Computed values

According to vdW-DF-cx, YZrGe(100) in P4/nmm, #129 (film thickness 16.5 Å) has a density of electronic states g(E) within roughly 0.2 eV on either side of the Fermi level of 1.045 states/eV per atom.
According to WC, Sc<sub>6</sub>Zr<sub>2</sub>Ag(10-10) in P-62m, #189 (film thickness 14.6 Å) has a density of electronic states g(E) within roughly 0.2 eV on either side of the Fermi level of 1.477 states/eV per atom.
According to SOGGA, the (11-20) surface of IrB in P-6m2 (10.6 Å film) has a density of electronic states g(E) within roughly 0.2 eV on either side of the Fermi level of 0.466 states/eV per atom.
At the optPBE-vdW level, BaPt<sub>3</sub>(11-20) in R-3m, #166 (film thickness 6.8 Å) shows a density of electronic states g(E) within roughly 0.2 eV on either side of the Fermi level of 0.823 states/eV per atom.
At the mBEEF level, a (010)-oriented film of Au<sub>2</sub>Ag<sub>6</sub>Sb (around 13 Å in thickness, indices relative to the ordered structure's axes, outermost Ag exchanged for Hg) shows a density of electronic states g(E) within roughly 0.2 eV on either side of the Fermi level of 0.317 states/eV per atom.
According to DFT-PBEsol, a (101) film of Ca5Ag4Zn (about 7 Å thick ({510} on the underlying cubic axes), with Cu for the outermost Ag) has a density of electronic states g(E) within roughly 0.2 eV on either side of the Fermi level of 0.619 states/eV per atom.
At the r²SCAN+rVV10 level, RuIr<sub>2</sub>NiAl<sub>4</sub>(110) in P4mm, #99 (film thickness 8.4 Å) shows a density of electronic states g(E) within roughly 0.2 eV on either side of the Fermi level of 0.436 states/eV per atom.
According to hybrid DFT (HSE06), a (0001) film of Y4Ru2Ag (about 8 Å thick (on the ordered crystal's own axes)) has a density of electronic states g(E) within roughly 0.2 eV on either side of the Fermi level of 0.440 states/eV per atom.
At the LDA (VWN) level, Y<sub>2</sub>ZnIn in P4/mmm, #123 shows a density of electronic states g(E) within roughly 0.2 eV on either side of the Fermi level of 0.767 states/eV per atom and an average Fermi velocity of 3.139 10⁵ m/s.
At the hybrid DFT (HSE06) level, NbW(010) in Cmmm, #65 (film thickness 4.5 Å) shows a density of electronic states g(E) within roughly 0.2 eV on either side of the Fermi level of 0.783 states/eV per atom.
At the DFT (r2SCAN) level, CoNi<sub>2</sub>B in Cmcm, #63 shows a density of electronic states g(E) within roughly 0.2 eV on either side of the Fermi level of 0.701 states/eV per atom, a spin polarization around the Fermi energy of -43.80 % and a largest local magnetic moment (spin contribution) of 1.605 Bohr magnetons.
According to r²SCAN+rVV10, La<sub>3</sub>CoAl<sub>3</sub>Si<sub>2</sub> in P-62m, #189 has a density of electronic states g(E) within roughly 0.2 eV on either side of the Fermi level of 0.367 states/eV per atom.
According to DFT-PBEsol, HfNb<sub>4</sub>N<sub>5</sub>(100) in I4/m, #87 (film thickness 7.0 Å) has a density of electronic states g(E) within roughly 0.2 eV on either side of the Fermi level of 0.469 states/eV per atom.
According to DFT-PBEsol, a (010) film of AlCu (about 8 Å thick (on the ordered crystal's own axes), with In for the outermost Al) has a density of electronic states g(E) within roughly 0.2 eV on either side of the Fermi level of 0.422 states/eV per atom.
At the hybrid DFT (HSE06) level, Sc<sub>4</sub>Pd<sub>2</sub>AuIn(11-20) in R-3m, #166 (film thickness 4.7 Å) shows a density of electronic states g(E) within roughly 0.2 eV on either side of the Fermi level of 0.651 states/eV per atom.
At the optB86b-vdW level, TaPt<sub>2</sub>Ni(100) in Pmmn, #59 (film thickness 11.0 Å) shows a density of electronic states g(E) within roughly 0.2 eV on either side of the Fermi level of 0.511 states/eV per atom.